Calculated properties

Ti(N(CH3)2)3Cp adsorbed on Al-terminated Al3Ti(110) by optB88-vdW//rev-vdW-DF2 (remark: the same calculation in rev-vdW-DF2 missed its lab check on binding energies) => Gibbs free energy change on adsorption (harmonic) at 200 °C and 10 Pa 0.42 eV, Gibbs free energy change on adsorption (harmonic) at 300 °C and 10 Pa 0.74 eV, Gibbs free energy change on adsorption (harmonic) at 400 °C and 10 Pa 1.07 eV
adsorbed CH2CCHCCH on Al/Rh-terminated RhAl(110) by r2SCAN+rVV10//rev-vdW-DF2 (remark: the same calculation in rev-vdW-DF2 missed its lab check on binding energies) => Gibbs free energy change on adsorption (harmonic) at 200 °C and 10 Pa -2.13 eV, Gibbs free energy change on adsorption (harmonic) at 300 °C and 10 Pa -1.81 eV, Gibbs free energy change on adsorption (harmonic) at 400 °C and 10 Pa -1.49 eV
adsorbed cyclo[CH(SiI3)CHCHCHCH] on the Ni-terminated δ-Ni2Si(100) surface (axes b < a < c) by rev-vdW-DF2 (remark: this method missed its lab check on binding energies) => Gibbs free energy change on adsorption (harmonic) at 200 °C and 10 Pa -1.16 eV, Gibbs free energy change on adsorption (harmonic) at 300 °C and 10 Pa -0.84 eV, Gibbs free energy change on adsorption (harmonic) at 400 °C and 10 Pa -0.52 eV
atomic F adsorbed on Si-terminated C49-TiSi2(021) (axes a < c < b) by optB88-vdW//rev-vdW-DF2 (remark: the same calculation in rev-vdW-DF2 missed its lab check on binding energies) => Gibbs free energy change on adsorption (harmonic) at 200 °C and 10 Pa -4.16 eV, Gibbs free energy change on adsorption (harmonic) at 300 °C and 10 Pa -3.95 eV, Gibbs free energy change on adsorption (harmonic) at 400 °C and 10 Pa -3.74 eV
NO on Cu(111) by RPBE//rev-vdW-DF2 (remark: the same calculation in rev-vdW-DF2 missed its lab check on binding energies) => Gibbs free energy change on adsorption (harmonic) at 200 °C and 10 Pa 0.53 eV, Gibbs free energy change on adsorption (harmonic) at 300 °C and 10 Pa 0.77 eV, Gibbs free energy change on adsorption (harmonic) at 400 °C and 10 Pa 1.01 eV
(CH3)3CNH2 on Mo(321) by rev-vdW-DF2 (remark: this method missed its lab check on binding energies) => Gibbs free energy change on adsorption (harmonic) at 200 °C and 10 Pa -0.22 eV, Gibbs free energy change on adsorption (harmonic) at 300 °C and 10 Pa 0.04 eV, Gibbs free energy change on adsorption (harmonic) at 400 °C and 10 Pa 0.31 eV
Al(acac)I2 adsorbed on Al-terminated θ-CuAl2(001), acac: acetylacetonate by rev-vdW-DF2 (remark: this method missed its lab check on binding energies; an adsorbate has partly split) => Gibbs free energy change on adsorption (harmonic) at 200 °C and 10 Pa -0.72 eV, Gibbs free energy change on adsorption (harmonic) at 300 °C and 10 Pa -0.40 eV, Gibbs free energy change on adsorption (harmonic) at 400 °C and 10 Pa -0.08 eV
adsorbed AlH(CH3)2 on Al/Sc-terminated Al3Sc(111) by optB88-vdW//rev-vdW-DF2 (remark: the same calculation in rev-vdW-DF2 missed its lab check on binding energies; some starts fell apart, so it may be short-lived) => Gibbs free energy change on adsorption (harmonic) at 200 °C and 10 Pa -0.28 eV, Gibbs free energy change on adsorption (harmonic) at 300 °C and 10 Pa -0.01 eV, Gibbs free energy change on adsorption (harmonic) at 400 °C and 10 Pa 0.25 eV
PF3 adsorbed at the (011) face of IrSi with Si termination (axis convention b < a < c) by RPBE//rev-vdW-DF2 (remark: the same calculation in rev-vdW-DF2 missed its lab check on binding energies) => Gibbs free energy change on adsorption (harmonic) at 200 °C and 10 Pa 0.58 eV, Gibbs free energy change on adsorption (harmonic) at 300 °C and 10 Pa 0.83 eV, Gibbs free energy change on adsorption (harmonic) at 400 °C and 10 Pa 1.07 eV
adsorbed cyclo[CH2CH2CH2CH2CH2CH2] on the Si-terminated Mo5Si3(110) surface by rev-vdW-DF2 (remark: this method missed its lab check on binding energies) => Gibbs free energy change on adsorption (harmonic) at 200 °C and 10 Pa 0.61 eV, Gibbs free energy change on adsorption (harmonic) at 300 °C and 10 Pa 0.83 eV, Gibbs free energy change on adsorption (harmonic) at 400 °C and 10 Pa 1.04 eV
SiF2 adsorbed on Si-terminated tetragonal MoSi2(112) by rev-vdW-DF2 (remark: this method missed its lab check on binding energies) => Gibbs free energy change on adsorption (harmonic) at 200 °C and 10 Pa -0.47 eV, Gibbs free energy change on adsorption (harmonic) at 300 °C and 10 Pa -0.21 eV, Gibbs free energy change on adsorption (harmonic) at 400 °C and 10 Pa 0.04 eV
AlH2(N(CH3)2) adsorbed on Al/Ni-terminated NiAl(110) by optB88-vdW//rev-vdW-DF2 (remark: the same calculation in rev-vdW-DF2 missed its lab check on binding energies) => Gibbs free energy change on adsorption (harmonic) at 200 °C and 10 Pa -0.95 eV, Gibbs free energy change on adsorption (harmonic) at 300 °C and 10 Pa -0.67 eV, Gibbs free energy change on adsorption (harmonic) at 400 °C and 10 Pa -0.40 eV
N(CH3)3 on Rh(111) by optB88-vdW//rev-vdW-DF2 (remark: the same calculation in rev-vdW-DF2 missed its lab check on binding energies) => Gibbs free energy change on adsorption (harmonic) at 200 °C and 10 Pa -0.11 eV, Gibbs free energy change on adsorption (harmonic) at 300 °C and 10 Pa 0.14 eV, Gibbs free energy change on adsorption (harmonic) at 400 °C and 10 Pa 0.40 eV
atomic Cl surface species on the Al-terminated (100) face of RuAl by r2SCAN+rVV10//rev-vdW-DF2 (remark: the same calculation in rev-vdW-DF2 missed its lab check on binding energies) => Gibbs free energy change on adsorption (harmonic) at 200 °C and 10 Pa -3.25 eV, Gibbs free energy change on adsorption (harmonic) at 300 °C and 10 Pa -3.05 eV, Gibbs free energy change on adsorption (harmonic) at 400 °C and 10 Pa -2.86 eV
SiO on Ru(10-15) by rev-vdW-DF2 (remark: this method missed its lab check on binding energies) => Gibbs free energy change on adsorption (harmonic) at 200 °C and 10 Pa -2.93 eV, Gibbs free energy change on adsorption (harmonic) at 300 °C and 10 Pa -2.68 eV, Gibbs free energy change on adsorption (harmonic) at 400 °C and 10 Pa -2.43 eV
WO2F(ads) on Si-terminated WSi2(112), tetragonal phase by r2SCAN+rVV10//rev-vdW-DF2 (remark: the same calculation in rev-vdW-DF2 missed its lab check on binding energies) => Gibbs free energy change on adsorption (harmonic) at 200 °C and 10 Pa -3.58 eV, Gibbs free energy change on adsorption (harmonic) at 300 °C and 10 Pa -3.27 eV, Gibbs free energy change on adsorption (harmonic) at 400 °C and 10 Pa -2.97 eV